The (010) surface plane of monoclinic ZrTi₃Nb₃ (P2₁/m, no. 11) (11.8 Å thick film) was studied in DFT-PBEsol, where its N(E) within ~0.2 eV of EF equals 1.626 states/eV per atom.
Within MS-PBEl, the (100) surface plane of tetragonal YPd₂Si₂ (I4/mmm, no. 139) (8.2 Å thick film) (remark: doubtful) is found to have a N(E) within ~0.2 eV of EF of 0.550 states/eV per atom.
tetragonal SrCa₂Au₃ (P4/mmm, no. 123) was studied in r2SCAN+SOC, where its N(E) within ~0.2 eV of EF equals 0.611 states/eV per atom.
Within DFT-PBEsol, tetragonal TiNi₄ (I4/m, no. 87) is found to have a N(E) within ~0.2 eV of EF of 1.288 states/eV per atom, a G_VRH of 77.39 GPa, a Young's modulus (Voigt–Reuss–Hill average) of 207.2 GPa, an elastic constant C11 of 305.2 GPa, an elastic constant C12 of 153.2 GPa and an elastic constant C13 of 183.2 GPa.